We ran GGA-PBEsol on a neutral lithium vacancy (3-fold site) in CeLi8O6 (space group R-3, No. 148) (30 atoms per supercell, pure elements as reference) and found that its ΔEf is 3.97 eV.